Computed values

With r²SCAN, we obtain for neutral antisite Al on the Au sublattice in BaAuAl2Ge [I4mm] (25-atom supercell) a DOS within ~0.4 eV of EF of 0.285 states/eV per atom.

With LDA, we obtain for a Ga dopant on a Si site in HfWSi [Pnma] (site fraction 1/8) a DOS within ~0.4 eV of EF of 0.366 states/eV per atom.

Calculations on a Zr dopant on a Sb site in famatinite Cu3SbS4 (site fraction 1/4) with SCAN+rVV10 yield a DOS within ~0.4 eV of EF of 0.382 states/eV per atom.

Calculations on a neutral N interstitial defect in Mg2TaPd9 [P4/mmm] (24-atom supercell) with r²SCAN yield a DOS within ~0.4 eV of EF of 0.528 states/eV per atom.

With OFR2, we obtain for neutral antisite C on the Al sublattice (site 1 of 2) in Hf4Nb2Al3C3 [C2/c] (24-atom supercell) a DOS within ~0.4 eV of EF of 0.366 states/eV per atom.

Calculations on Sc4Pd3In [R-3m] with optPBE-vdW yield a DOS within ~0.4 eV of EF of 0.743 states/eV per atom.

With PBEsol, we obtain for a neutral H interstitial defect in ScCoSn4 [Fmmm] (24-atom supercell) a DOS within ~0.4 eV of EF of 0.511 states/eV per atom.

Calculations on WNiAl2 [Fm-3m] with WC yield a DOS within ~0.4 eV of EF of 0.850 states/eV per atom.

With r²SCAN, we obtain for Ge substituting for Ni in L12 Ni3Sn [Pm-3m] (1 in 24) a DOS within ~0.4 eV of EF of 0.573 states/eV per atom.

Calculations on an As dopant on a Si site (site 3 of 5) in Ti4Nb4Si5Ge3 [Pm] (site fraction 1/10) with r²SCAN yield a DOS within ~0.4 eV of EF of 0.510 states/eV per atom.

With r2SCAN+rVV10, we obtain for LaNi2SbN [Cmcm] a DOS within ~0.4 eV of EF of 0.640 states/eV per atom.

Calculations on a neutral C interstitial defect in Y4SnBi2 [I-42d] (28-atom supercell) with HSE12 yield a DOS within ~0.4 eV of EF of 0.607 states/eV per atom.

With BEEF-vdW, we obtain for HfZr5Al6 [Ima2] (dopants far apart) a DOS within ~0.4 eV of EF of 0.786 states/eV per atom.

Calculations on PbRuO3 [P63mc] with PBEsol yield a DOS within ~0.4 eV of EF of 0.573 states/eV per atom.

Calculations on a neutral Cr interstitial in TaCr3S8 [R-3m] (24-atom cell) with BEEF-vdW yield a DOS within ~0.4 eV of EF of 0.353 states/eV per atom, a spin polarization near EF of 73.53 %, a total magnetic moment per cell of 19.83 Bohr magnetons and a maximum spin magnetic moment on a single atom of 2.917 Bohr magnetons.

Calculations on Zn substituting for Al (12-fold site) in YCoAl5 [P4/mmm] (1 in 20) with LDA (remark: doubtful: the k-mesh, or the interpolation on it, may be too coarse) yield a DOS within ~0.4 eV of EF of 0.302 states/eV per atom.

Calculations on Hf substituting for Nb in Ti3Nb2Ru5 [P-1] (1 in 6) with r2SCAN+SOC yield a DOS within ~0.4 eV of EF of 0.610 states/eV per atom.

With HISS, we obtain for Co7Pd4Ni5 [Pmm2] (remark: doubtful: the cell isn't fully relaxed) a DOS within ~0.4 eV of EF of 0.315 states/eV per atom, a spin polarization near EF of -30.68 % and a maximum spin magnetic moment on a single atom of 2.578 Bohr magnetons.

With r2SCAN+SOC, we obtain for Ti2VMo5 [I4/mmm] a DOS within ~0.4 eV of EF of 1.021 states/eV per atom.

With PBEsol, we obtain for a Ti dopant on an Au site in fluorite-type purple plague (site fraction 1/8) a DOS within ~0.4 eV of EF of 0.354 states/eV per atom.

With PBEsol, we obtain for a Co dopant on a Fe site (site 1 of 2) in Fe6AlGe [P-6m2] (site fraction 1/18) a DOS within ~0.4 eV of EF of 0.877 states/eV per atom, a spin polarization near EF of -19.06 %, a total magnetic moment per cell of 36.35 Bohr magnetons and a maximum spin magnetic moment on a single atom of 2.170 Bohr magnetons.

With r²SCAN, we obtain for a neutral H interstitial defect in La7Ir3 [P6_3mc] (40-atom supercell) a DOS within ~0.4 eV of EF of 0.973 states/eV per atom.

With PBEsol, we obtain for Ca substituting for Li in LiBa2RuO6 [R-3m] (1 in 4) a DOS within ~0.4 eV of EF of 0.510 states/eV per atom, a spin polarization near EF of 29.54 %, a total magnetic moment per cell of 4.125 Bohr magnetons and a maximum spin magnetic moment on a single atom of 0.762 Bohr magnetons.

With PBEsol, we obtain for YPd2Bi [P4/mmm] a DOS within ~0.4 eV of EF of 0.517 states/eV per atom.

With r²SCAN, we obtain for the neutral Au vacancy (next to 8 Au, 1 Fe and 4 Ni) in FeNiAu2 [P4mm] (32-atom supercell) a DOS within ~0.4 eV of EF of 0.649 states/eV per atom, a spin polarization near EF of -58.30 % and a maximum spin magnetic moment on a single atom of 3.216 Bohr magnetons.

Calculations on a W dopant on a Sc site (next to 7 Cu, 6 Sc and 1 Zn) in Sc6Cu5Zn [Cmmm] (site fraction 1/18) with PBEsol yield a DOS within ~0.4 eV of EF of 0.891 states/eV per atom.

Calculations on NiCuSn6 [R-3] with SOGGA11 yield a DOS within ~0.4 eV of EF of 0.441 states/eV per atom.

Calculations on the neutral vanadium vacancy in Hf2VN3 [P-3m1] (24-atom supercell) with PBEsol yield a DOS within ~0.4 eV of EF of 0.418 states/eV per atom, a spin polarization near EF of 6.89 %, a total magnetic moment per cell of 0.929 Bohr magnetons and a maximum spin magnetic moment on a single atom of 0.276 Bohr magnetons.

Calculations on ScTi2PtN [I4/mcm] with r2SCAN+SOC yield a DOS within ~0.4 eV of EF of 0.497 states/eV per atom.

Calculations on RhCo8S8 [I4/mmm] with HSE06 yield a DOS within ~0.4 eV of EF of 0.345 states/eV per atom.

With r²SCAN, we obtain for neutral antisite Se on the Sn sublattice (site 3 of 3) in TaSn3S2Se6 [P3m1] (48-atom supercell) a DOS within ~0.4 eV of EF of 0.201 states/eV per atom.

With PBEsol, we obtain for Au3Ag3In2 [P3m1] a DOS within ~0.4 eV of EF of 0.328 states/eV per atom.